{"formula": "Hhfac adsorbed on Rh(100)", "case": "Hhfac: hexafluoroacetylacetone (enol)", "xc": "r2SCAN+rVV10//rev-vdW-DF2", "remark": "the same calculation in rev-vdW-DF2 missed its lab check", "energy of adsorption (negative = exothermic) [eV]": -3.06, "energy of formation from H2O(g), CH4(g), HF(g) and H2(g) [eV]": 7.50}